Calculations on interstitial H in tetragonal BaTiO3 (P4mm) with DD-RSH-CAM (remark: the perfect host is probably unstable at 0 K; a lower state may be missing; this method missed its lab check on levels) yield a free-to-bound emission linewidth at 300 K (hole capture in charge state 0) of 0.68 eV.

With B2GP-PLYP-D3(BJ)//ωB97X-D3(BJ), we obtain for gaseous CrMe⁻ (quintet, anion of: methylchromium) (remark: spin-contaminated) an E_elec(S=3) − E_elec(S=2) of 0.19 eV.

Calculations on SiMe2(NMe2)2 adsorbed on fluorinated α-Al2O3(0001), with 15.3 bridging F per nm² (coverage 0.73 per nm², intact) with RPBE-D3//r²SCAN+rVV10 (remark: not checked against measurements) yield an adsorbate binding energy Eb (more negative = stronger binding) of -0.48 eV.

With r²SCAN+rVV10, we obtain for a substrate-free film of 6 cation layers cut parallel to (0001) from a wurtzite-type AlN crystal (P63mc) (4 H⁺ on the negative surface balanced by as many NH2⁻ on the positive surface, adsorbed in a 33 Å² (2×2) cell) (remark: not checked against measurements) an interlayer relaxation between cation layers 1 and 2 relative to the bulk (numbered from the positive polar surface) of 0.8 %, an interlayer relaxation between cation layers 2 and 3 relative to the bulk (numbered from the positive polar surface) of 1.1 %, an interlayer relaxation between cation layers 3 and 4 relative to the bulk (numbered from the positive polar surface) of 1.1 %, an interlayer relaxation between cation layers 4 and 5 relative to the bulk (numbered from the positive polar surface) of 1.1 % and an interlayer relaxation between cation layers 5 and 6 relative to the bulk (numbered from the positive polar surface) of 1.5 %.

With ωB97M-V/SMD//B3LYP-D4 with 12 explicit outer waters and a learned potential's vibrations, we obtain for the aqueous conversion of [WO3(C6H4O2)(H2O)]²⁻ (octahedral, singlet, ligand bound by 2 phenolic O) to [WO3(C6H4O2)]²⁻ (trigonal bipyramidal, singlet, ligand bound by 2 phenolic O) (balanced by liquid water; ligand, in any protonation state: catecholate) (remark: not checked against measurements; unsure by about 10 kJ/mol) a standard Gibbs energy change (ΔG°, 25 °C) of 7.0 kJ mol⁻¹.

Calculations on niobium and nitrogen co-doped monoclinic HfO2 (P21/c) with cation-site and anion-site dopant fractions of 12.5% and 6.25% respectively (0 GPa, Hf28Nb4O60N4 quasirandom supercell, single configuration) with DFT-LDA (remark: not checked against measurements) yield a minimum pseudocubic lattice parameter of 5.035 Å, an intermediate pseudo-cubic cell parameter of 5.120 Å and a longest pseudocubic lattice constant of 5.217 Å.

Calculations on asymmetric high-angle Σ27 GB in fcc Rh (35.4°) with (1 -4 1) and (-11 -4 5) terminating planes and interstitial C (rank 16 among 129 sites, lowest MLIP energy first, solute density 1.09 nm⁻²) with r²SCAN + Landauer transport (remark: this method missed its lab check on pure metals' clean boundaries) yield a segregation-induced change in GB specific resistance of 0.023 fΩ m², a resistance–area product (RA) of 0.469 fΩ m², an average electron reflection coefficient, incident from the (1 -4 1) grain of 52.6 %, an average electron reflection coefficient, incident from the (-11 -4 5) grain of 52.3 % and an areal Landauer conductance of 1.119 ×10¹⁵ S/m².

With r²SCAN+rVV10, we obtain for F2/Ir(111), clean surface (coverage 0.98 per nm², reacted: split into 2 × F (on Ir), 1 F-F bond opened) (remark: this method missed its lab check) an E_ads for reactive adsorption from the gas phase (negative if exothermic) of -5.16 eV.

With r²SCAN, we obtain for an In atom (bonded to 5 O; to 6 O without the defect; 2.23 Å from the defect) at an O vacancy holding one H (charge +1; as H on metal; the missing O was bonded to 4 In; nearest metals In at 2.1 Å, In at 2.2 Å, In at 2.2 Å, In at 2.4 Å and Zn at 3.5 Å) in a-InZnO (In:Zn = 1:1) (remark: such values missed their lab check, which had only other elements; a learned potential made the glass) a C_Q(¹¹⁵In) of -211 MHz and an EFG asymmetry parameter η of 0.55.

With ωB97M-V//ωB97X-D3(BJ), we obtain for Cl⁺ fragment ion production via e⁻ + ZrCl2Br → ZrClBr + Cl⁺ + 2e⁻ in the gas phase (remark: not checked against measurements) a thermochemical threshold Eth(0 K) of 18.24 eV.

Calculations on the gas-phase reaction CH3C(CH3)O → CH3CO + CH3 with optB88-vdW//PBE0-D3(BJ) yield a ΔHr(T = 298 K) of 335.7 kJ mol⁻¹.

Calculations on YNiGa4 (Cmcm) (r2SCAN structure, axes a < c < b) with GGA-PBEsol yield a ballistic conductance per unit area across the (111) plane of 0.516 ×10¹⁵ S/m².

With GGA-PBEsol, we obtain for rutile TiO2 with 1 Ti replaced by Ge in a supercell of 8 formula units (fully strained epitaxial (101) film on MoO2, P1 phase, ideal rutile axes) (remark: not checked against measurements; undoped rutile TiO2 comes out much too soft; includes local shifts around the defects) an average polar displacement of Ti along a of 0.018 Å, a b component of the average Ti polar displacement of 0.028 Å and a polar displacement parallel to c averaged over titanium sites of 0.002 Å.

With r²SCAN, we obtain for the N-C pair (N_i–C_i) in 4H-silicon carbide (4H polytype, -1 charge state, C site with 4 Si neighbors at 1.89 Å) (remark: such values missed their lab check; the frozen core may make Si's shifts 10 to 20% too large) a Si 2p binding energy shift relative to defect-free bulk in the initial-state approximation (single atom 3.3 Å from the defect centre) of -0.71 eV.

With transition-state theory on ωB97M-V//r²SCAN+rVV10, we obtain for the reaction Ru(tmm)(CO)3 → Ru(tmm)(CO)2* + CO (Ru(tmm)(CO)3 = tricarbonyl(trimethylenemethane)ruthenium) at a full inhibitor layer of acetic acid (bound by AcOH + OH* → C2H3O2* + H2O; 6.7 per nm²) on amorphous HfO2 with 6.7 OH per nm² (1.19 nm² cell, gas at 10 Pa) (remark: not checked against measurements; a structure isn't fully relaxed; a surface atom is drawn up, over an unknown barrier; from a constrained structure, not a true saddle; one patch of a glass that a learned potential made; other bonds change too; the final products' energy is unknown; with estimated vibrations) a log10 of the site-normalised net rate (s⁻¹) at 150 °C, parallel reactions not considered of -49.8, a log10 of the site-normalised net rate (s⁻¹) at 250 °C, parallel reactions not considered of -40.4 and a log10 of the site-normalised net rate (s⁻¹) at 350 °C, parallel reactions not considered of -34.0.

Calculations on MoF6 adsorbed on a full inhibitor layer of butanethiol (bound by BuSH → C4H9* + S* + ½ H2; 2.7 per nm²) on clean (110) surface of tungsten (10 Pa gas pressure, 1.48 nm² cell) with transition-state theory on r²SCAN+rVV10 (remark: not checked against measurements; the inhibitors move aside, over an unknown barrier; with estimated vibrations) yield a log₁₀ of the equilibrium fractional surface coverage of the undissociated molecule at 400 °C, reactions excluded of 0.0.